r²SCAN+U gives orthorhombic Na2Fe(HPO3)2 (Pnma, #62) a largest magnetic moment from the spin density integrated over an atomic sphere of 3.50 μ_B and an energy of the lowest competing magnetic order relative to the lowest altermagnetic order of -2.9 meV per magnetic atom.

r²SCAN+U predicts that orthorhombic CrSnF5 (Immm, #71) has a largest magnetic moment from the spin density integrated over an atomic sphere of 2.40 μ_B.

r²SCAN predicts that monoclinic La5Tc2O12 (C2/m, #12) has a largest magnetic moment from the spin density integrated over an atomic sphere of 1.01 μ_B.

r²SCAN gives tetragonal Ti2VNiIr2Al2 (P-4m2, #115) a largest magnetic moment from the spin density integrated over an atomic sphere of 2.09 μ_B.